Q: What does transition-state theory on r2SCAN+rVV10 give for the reaction O-H* + WF6 → O-WF5* + HF (first ligand exchange) on α-cristobalite SiO2(101) with 4.9 Q3 silanols (single Si-OH) per nm² (surface supercell of 1.63 nm²) (remark: this method missed its lab check on barriers)?
A: The log10 k (s⁻¹) for barrier crossing from the adsorbed state, 300 °C is 4.6 and the log10 k (s⁻¹) for barrier crossing from the adsorbed state, 400 °C is 5.5.

Q: What does transition-state theory on r2SCAN+rVV10 give for the reaction I* + H* → HI(g) (recombinative desorption) at two bonded surface atoms (Si-I and Si-H) on otherwise H-covered Si(110) (1.25 nm² cell) (remark: this method missed its lab check on barriers; the products lie above the transition state)?
A: The lg(k/s⁻¹) at 400 °C is -7.5, the lg(k/s⁻¹) at 600 °C is -2.4, the lg(k/s⁻¹) at 800 °C is 0.7 and the lg(k/s⁻¹) at 1000 °C is 2.9.

Q: What does transition-state theory on HSE06-D3(BJ)//r2SCAN+rVV10 with a ωB97M-V cluster correction give for the etch step (*Si)GeCl3 → *SiCl + GeCl2(g) (GeCl2 leaving; once the site has reacted with 2 Cl2) on Si0.5Ge0.5(100)-(2×1) surface, each dimer atom capped by one Cl (site with one Ge atom initially bonded to three Cl (2.17, 2.17, 2.17 Å) and one Si (2.52 Å), 1.22 nm² surface cell) (remark: r2SCAN+rVV10 missed its lab check on barriers; includes the strain of a crowded layer; one random arrangement of the alloy)?
A: The common logarithm of the elementary-step rate constant in s⁻¹ at 25 °C, referenced to an intermediate is 10.4, the common logarithm of the elementary-step rate constant in s⁻¹ at 250 °C, referenced to an intermediate is 11.5 and the common logarithm of the elementary-step rate constant in s⁻¹ at 600 °C, referenced to an intermediate is 12.1.